DFT results

compound & space group & case & functional & result \\
\hline
rhombohedral europium oxyfluoride & - & 151Eu Mössbauer resonance & r2SCAN & δ$_{IS}$ (Eu, rel. to EuF$_{3}$) 1.2 mm/s \\
EuHg$_{3}$ & P6$_{3}$/mmc, hexagonal & 151Eu Mössbauer resonance & r2SCAN & δ$_{IS}$ (Eu, rel. to EuF$_{3}$) -10.1 mm/s; Eu quadrupole coupling constant 1.79 mm/s; principal component of the electric field gradient at the europium site 1.42 ×10²¹ V/m²; EFG asymmetry parameter η at the Eu site 0.00 \\
EuAm$_{3}$V$_{4}$O$_{16}$ & P$\bar{4}$m2, tetragonal & 151Eu Mössbauer resonance & r2SCAN & δ$_{IS}$ (Eu, rel. to EuF$_{3}$) -3.2 mm/s \\
EuGeBr$_{4}$ & C2, monoclinic & 151Eu Mössbauer resonance & r2SCAN+rVV10 & δ$_{IS}$ (Eu, rel. to EuF$_{3}$) -13.4 mm/s; Eu quadrupole coupling constant 7.68 mm/s; principal component of the electric field gradient at the europium site 6.11 ×10²¹ V/m²; EFG asymmetry parameter η at the Eu site 0.17 \\
Sr$_{2}$EuTeO$_{6}$ & P2$_{1}$/c, monoclinic & 151Eu Mössbauer resonance & r2SCAN & δ$_{IS}$ (Eu, rel. to EuF$_{3}$) -9.3 mm/s; Eu quadrupole coupling constant -4.43 mm/s; principal component of the electric field gradient at the europium site -3.52 ×10²¹ V/m²; EFG asymmetry parameter η at the Eu site 0.87 \\
NaEuMo$_{2}$O$_{8}$ (sodium europium molybdate) & I$\bar{4}$, tetragonal & 151Eu Mössbauer resonance & r2SCAN & δ$_{IS}$ (Eu, rel. to EuF$_{3}$) 1.1 mm/s \\
EuSc3(BO3)4 & C2/c & 151Eu Mössbauer spectrum & r2SCAN & δ$_{IS}$ (Eu, rel. to EuF$_{3}$) 0.3 mm/s \\
C$_{11}$H$_{18}$EuI$_{2}$N$_{4}$O$_{3}$ & P$\bar{1}$, triclinic & 151Eu Mössbauer resonance & r2SCAN+rVV10 & δ$_{IS}$ (Eu, rel. to EuF$_{3}$) -8.8 mm/s; Eu quadrupole coupling constant -15.08 mm/s; principal component of the electric field gradient at the europium site -12.0 ×10²¹ V/m²; EFG asymmetry parameter η at the Eu site 0.72 \\
BaEuI2Br2 & P2/c & 151Eu Mössbauer spectrum & r2SCAN+rVV10 & δ$_{IS}$ (Eu, rel. to EuF$_{3}$) -13.8 mm/s; Eu quadrupole coupling constant -7.12 mm/s; principal component of the electric field gradient at the europium site -5.67 ×10²¹ V/m²; EFG asymmetry parameter η at the Eu site 0.22 \\
EuPtSi & P2$_{1}$3, cubic & 151Eu Mössbauer resonance & r2SCAN & δ$_{IS}$ (Eu, rel. to EuF$_{3}$) -8.7 mm/s; Eu quadrupole coupling constant 0.97 mm/s; principal component of the electric field gradient at the europium site 0.77 ×10²¹ V/m²; EFG asymmetry parameter η at the Eu site 0.00 \\
La$_{2}$EuS$_{4}$ & I$\bar{4}$2d, tetragonal & 151Eu Mössbauer resonance & r2SCAN & δ$_{IS}$ (Eu, rel. to EuF$_{3}$) -11.4 mm/s; Eu quadrupole coupling constant 8.15 mm/s; principal component of the electric field gradient at the europium site 6.48 ×10²¹ V/m²; EFG asymmetry parameter η at the Eu site 0.00 \\
K3EuV2O8 & P21/m & 151Eu Mössbauer spectrum & r2SCAN & δ$_{IS}$ (Eu, rel. to EuF$_{3}$) 1.2 mm/s \\